Simulation summary

C₆Ta₃Ti₂V (space group P-1) / DFT-r2SCAN / lattice parameter along the a axis 3.102 Å / cell length b 5.341 Å / cell parameter along the c axis 8.169 Å
CoCN2 (space group P63/mmc), neutral Co vacancy, 32-atom cell / BEEF-vdW / density of electronic states g(E) within roughly 0.4 eV on either side of the Fermi level 0.315 states/eV per atom
Ni3Sn (space group P63/mmc), Ga substituting for Sn, 1 in 6 / r2SCAN+SOC / density of electronic states g(E) within roughly 0.4 eV on either side of the Fermi level 0.852 states/eV per atom
ordered In₀.₅Al₀.₅Se (space group P-1) / PET-MAD-S 1.6 (machine-learned potential) / V/N 28 Å³ per atom
TaW₆, (10-10) film, thickness ≈ 10 Å, indexed as {541} in the underlying cubic cell / optB88-vdW / density of electronic states g(E) within roughly 0.2 eV on either side of the Fermi level 0.707 states/eV per atom
Pd6CoAl2 (space group Fmmm) / DFT-r2SCAN / maximum spin magnetic moment on a single atom 2.153 μ_B
CoSe (space group P-3m1) / r2SCAN+rVV10 / density of electronic states g(E) within roughly 0.4 eV on either side of the Fermi level 0.931 states/eV per atom
Cr₃FeMn₂O₈ (space group R-3m), neutral Fe-on-Mn antisite defect, relative to the pure elements, supercell of 28 atoms / r2SCAN+rVV10 (remark: doubtful: the run may have ended in a false, metastable or unconverged electronic or spin state) / ΔEf 1.6 eV